Calculated properties

crystal; symmetry; case; method; specific surface energy [J/m2]
GdCo2Si2; I4/mmm, no. 139; (101) face, outermost layer Si, subsurface Co; r2SCAN meta-GGA; 2.2
WBe22; Fd-3m, no. 227; (100) face, outermost layer half a plane of Be, subsurface Be; r2SCAN meta-GGA; 2.5
Bi2P4O13; C2/c; (20-1) surface, ending in O over O and 2 O; r2SCAN meta-GGA; 0.7
V3B2; P4/mbm; (201) surface, ending in B over V; r2SCAN meta-GGA; 3.5